Computed values

Within GGA-PBE, CoPd in No. 187 (+1.5% uniaxial deformation along [0001], cell otherwise fixed) is found to have a total magnetic moment per atom of 1.15 μB/atom. In experiments on unstrained CoPd (phase not stated), the saturation moment per atom is 1.16 μB.
In8TeSeS6 in No. 8 was studied in r²SCAN, where its harmonic average of the effective mass of holes over crystal directions equals 0.862 mₑ.
Ta<sub>2</sub>NbAsO<sub>10</sub> in No. 6 was studied in GGA-PBE, where its average As-site bond length (5 nearest neighbors) equals 1.877 angstrom.
TiNiSi<sub>2</sub> in No. 31 was studied in GGA-PBE, where its volume per atom equals 13.2 Å^3/atom.